DFT results

Q: What does PBE give for BeFeCoSi (F-43m)?
A: The density of states within about 0.2 eV of the Fermi level is 0.522 states/eV per atom and the mean Fermi velocity is 3.974 10⁵ m/s.

Task: estimate the PET-OMat-S (machine-learned potential) result for HfTiN (#65) (remark: without LO-TO splitting).
Answer: top optical phonon 574 cm-1

Q: What does PBE give for ZrTi2VC4 (#47)?
A: The density of states within about 0.4 eV of the Fermi level is 0.323 states/eV per atom.

Q: What does LDA give for Ti3Ta3Al2C4 (#156)?
A: The density of states within about 0.4 eV of the Fermi level is 0.353 states/eV per atom.

Task: estimate the PBE+D3(BJ) result for W2Re2S4Te3Se (#6) (remark: doubtful: the cell and its end members may not have kept one structure).
Answer: energy of mixing from WReS2Se2 and WReS2Te2 in the Pm structure -3.002 meV/atom

Task: estimate the r²SCAN result for Cs3SnPb2I9 (#164).
Answer: hole mass (harmonic mean over directions) 0.116 m_e

Task: estimate the r²SCAN result for a (100)-oriented marcasite-type FeSe2 surface (#58) (21.2 Å thick layer).
Answer: work function 4.66 eV

Q: What does PBE give for Fe2Si (#164)?
A: The net moment is 0.67 μB/atom.

Task: estimate the CHGNet 0.3.0 (machine-learned potential) result for the (001) surface of rock-salt CsCl (Fm-3m) (3.5 Å film).
Answer: surface energy 0.09 J/m2

Q: What does PBEsol give for ZnSnBi2 (#160)?
A: The volume is 33.8 Å³/atom.

Task: estimate the r²SCAN result for the (100) surface of In2GaP3 (I-4m2) (4.0 Å film).
Answer: ionization energy 5.55 eV

Task: estimate the HSE06 result for HfSnS2Se2 (Pm) (remark: doubtful: the gap is so narrow that the bands may be crossed or inverted).
Answer: theoretical smallest direct gap 1.118 eV

Q: What does SevenNet-l3i5 (machine-learned potential) give for Be2ZnCdSe3Te (#25)?
A: The bulk modulus is 54 GPa.

Task: estimate the PBE result for a neutral N self-interstitial (N_i) in Mo3CrN4 (#164) (32-atom supercell) (remark: doubtful).
Answer: largest shift of a host atom 0.453 Å

Q: What does PET-OMat-S+D3(BJ) (machine-learned potential) give for KAlTe2 (I4/mcm)?
A: The energy of formation is -0.78 eV/atom.

Q: What does PBE give for YSc3AlN5 (#44) (remark: doubtful: the gap is so narrow that the bands may be inverted)?
A: The hole mass (harmonic mean over directions) is 0.374 m_e.